{"compound": "ordered LaIn₀.₅Al₀.₅O₃", "space_group": "P2₁/c", "system": "neutral point defect V_O", "method": "HSE06", "change in net spin moment caused by a single vacancy [μB]": 0.00}
{"compound": "intermetallic Mg₃Pt₁₇Ga₄ (1 0 0) surface", "space_group": "P422", "method": "r2SCAN", "surface formation energy [J/m²]": 1.9}